With transition-state theory on r2SCAN+rVV10, we obtain for the reaction C6H18NSi2* → CH3* + C5H15NSi2* at a full inhibitor layer of hexamethyldisilazane (bound by SiMe3(NHSiMe3) → Si2C6H18N* + ½ H2; 1.7 per nm²) on clean (100) surface of TiN (1.78 nm² cell) (remark: this method missed its lab check on layers' densities and losses; an unconfirmed saddle; faster ways of decomposing weren't searched; the product can fall back, so it assumes a further step that takes 1 s; the products may lie far above their lowest places; the saddle may be that of another motion; with estimated vibrations) a log10 of the net rate per site in s⁻¹, ignoring competing reactions (150 °C) of -9.7, a log10 of the net rate per site in s⁻¹, ignoring competing reactions (250 °C) of -7.8, a log10 of the net rate per site in s⁻¹, ignoring competing reactions (350 °C) of -6.6 and a log10 of the net rate per site in s⁻¹, ignoring competing reactions (450 °C) of -5.7.